{"compound": "tetragonal perovskite cesium strontium chloride", "system": "free holes", "method": "HSE06 with spin–orbit coupling", "Seebeck coefficient at 900 K (doping 1e+18 per cm³) [μV/K]": 869, "Seebeck coefficient at 900 K (doping 1e+19 per cm³) [μV/K]": 670, "Seebeck coefficient at 900 K (doping 1e+20 per cm³) [μV/K]": 472, "Seebeck coefficient at 900 K (doping 1e+21 per cm³) [μV/K]": 277}
{"compound": "gallium tantalate", "space_group": "Pnc2", "system": "300 K", "method": "DFT-r2SCAN", "lattice thermal conductivity (a) [W/(m K)]": 7.5, "lattice thermal conductivity (b) [W/(m K)]": 7.6, "lattice thermal conductivity (c) [W/(m K)]": 5.0}
{"compound": "ZrNiGe", "space_group": "Pnma", "method": "HSE06 with spin–orbit coupling", "undoped Seebeck coefficient (300 K) [μV/K]": -17, "undoped Seebeck coefficient (600 K) [μV/K]": -30, "undoped Seebeck coefficient (900 K) [μV/K]": -38}
{"compound": "indium(III) telluride", "space_group": "Imm2", "method": "r²SCAN with spin–orbit coupling", "remark": "The undoped crystal's own electrons and holes change the coefficient by 10 μV/K or more up to 10¹⁸ per cm³ at 600 K and up to 10¹⁹ at 900 K, and the second set's often at heavier doping and lower temperature too. Those values, of which some even have their sign reversed, hang on the gap, and on giving electrons and holes the same relaxation time. r2SCAN usually makes a gap too narrow. HSE06 gives these bands a gap of 0.86 eV", "undoped Seebeck coefficient (c, 300 K) [μV/K]": -705, "undoped Seebeck coefficient (c, 600 K) [μV/K]": -402, "undoped Seebeck coefficient (c, 900 K) [μV/K]": -328}
{"compound": "MoO2Te", "space_group": "P-1", "method": "r²SCAN+U", "remark": "without LO-TO splitting", "highest zone-center phonon [cm⁻¹]": 522}
{"compound": "Zn2FeCr3O8", "space_group": "R-3m", "method": "r²SCAN+U", "highest mode slope [cm-1/GPa]": 4.8, "highest mode Gruneisen parameter": 1.39, "least Gruneisen parameter of modes from 50 cm-1": -0.32, "bulk modulus [GPa]": 195}
{"compound": "rubidium dodecahydro-closo-dodecaborate", "space_group": "Fm-3", "system": "300 K", "method": "DFT-r2SCAN", "frequency below which heat is carried in 100 nm grains (50%) [cm-1]": 40, "frequency below which heat is carried in 100 nm grains (90%) [cm-1]": 75}
{"compound": "Pt2Ge3", "space_group": "Pnma", "method": "DFT-r2SCAN", "remark": "has imaginary modes", "most imaginary phonon frequency [cm-1]": -36, "highest phonon frequency [cm-1]": 256}